Cr2NiSe4 (space group Fd-3m)
functional: r²SCAN, for its lowest face
surface energy: 0.62 J/m2
WF: 5.52 eV